DFT results

r²SCAN+rVV10 with HSE06 band edges predicts that a N dopant on a Se site in Ba2InSbSe5 (Cmc2_1) (4a site at (0, 0.28, 0.03)) (remark: further charges may be stable; By its imaginary polar vibration the perfect crystal would distort at 0 K, and these numbers are for the undistorted form) has a (+/−) level relative to the valence band maximum of 0.24 eV and a (+/−) level's depth below the conduction band minimum of 1.23 eV.
r2SCAN meta-GGA gives the (001) surface of tantalum nitride Ta4N5 (I4/m) (top layer Ta4N5, then Ta4N5) a surface energy σ of 1.53 J m⁻².
r²SCAN with HSE06 band edges predicts that a Mn dopant on a Zn site in zinc tungsten nitride ZnWN2 (P6_3/mmc) (remark: Its formation energy is below zero at every Fermi level, so either the crystal takes up this defect in bulk, or a competing phase that would limit it isn't listed) has an unpaired electron count at charge 0 of 5.
r2SCAN meta-GGA predicts that the (001) surface of barium niobium oxide Ba5Nb2O10 (Cmc2_1) (top layer half a layer of O, then Ba and O and, on the other side, top layer half a layer of O, then Ba and 2 O) has a surface energy averaged over both terminations of 0.54 J m⁻² and an average isotropic surface stress (positive = tensile) of 0.2 N/m.
r2SCAN meta-GGA predicts that Ti3CN2 (Immm) has an average volume per atom of 9.7 A^3/atom.
r2SCAN meta-GGA gives a random alloy of Cr0.5Nb1.5GaC (P63/mmc) an average chromium–carbon nearest-neighbour (NN) separation of 2.07 Å and an average niobium–carbon nearest-neighbour (NN) separation of 2.17 Å.
r²SCAN+rVV10 with HSE06 band edges gives a N dopant on a S site in Mg3Se2S (Cc) (remark: further charges may be stable) an emission linewidth at 300 K for electron capture by the 0 charge state of 0.45 eV.
r2SCAN meta-GGA predicts that the (001) surface of hafnium titanium nitride HfTi2N2 (Immm) (top layer half a layer of Hf, then N) has a work function Φ of 2.68 eV.
r²SCAN+rVV10 gives a random substitutional alloy of Ca4BiPO (I4/mmm) an average volume per atom of 23.8 A^3/atom.
r²SCAN+rVV10 with HSE06 band edges gives Sc on the Li site in cesium lithium scandium chloride Cs2LiScCl6 (R-3m) (remark: further charges may be stable) a (2+/+) level relative to the valence band maximum of 3.32 eV, a (2+/+) level's depth below the conduction band minimum of 2.09 eV, a (+/0) level relative to the valence band maximum of 4.59 eV and a (+/0) level's depth below the conduction band minimum of 0.82 eV.
r2SCAN meta-GGA predicts that the (10-1) surface of monoclinic calcium pyroniobate (top layer O, then O and Ca, from the bulk band edges) has an E_vac − E_VBM of 6.91 eV.
r²SCAN with HSE06 band edges predicts that Cl on O's site in M'-YTaO4 (P2/c) (site 4g at 0.25 0.08 0.6) has a PL band width W(300 K) for hole capture by the 0 state of 0.61 eV.